Computed values

| Formula | Space group | Case | Functional | Result |
|---|---|---|---|---|
| rock-salt plutonium monophosphide | - | arsenic at the phosphorus position, 1/16 substitution | DFT-HSE06 | total magnetic moment per cell 79.2 μB; maximum site-projected spin moment 4.915 μB |
| tetragonal scheelite BiVO4 | I41/a | Zr substituting for Bi, 1 in 4 | Hartree-Fock | total magnetic moment per cell 1 μB; maximum site-projected spin moment 0.998 μB |
| In3GaSe3S | Pm | sheet, 1 layer | rVV10 | cleaving energy 0.33 J m⁻² |
| TiMnSb | P4/nmm | (001) surface, 18.1 Å film | GAM | surface energy γ 0.36 J m⁻² |